According to HSE06, Ga7AlCd6Pt2Sr4 (I-42m) (remark: doubtful: the cell and its end members may not have kept one structure) has a mixing energy relative to Sr2PtCd3Ga4 and Sr2PtCd3Al4 in the P-4m2 structure of 5.270 meV atom⁻¹.

At the r2SCAN level, GaAl7Cd6Pt2Sr4 (I-42m) shows a mixing energy relative to Sr2PtCd3Ga4 and Sr2PtCd3Al4 in the P-4m2 structure of -0.734 meV atom⁻¹.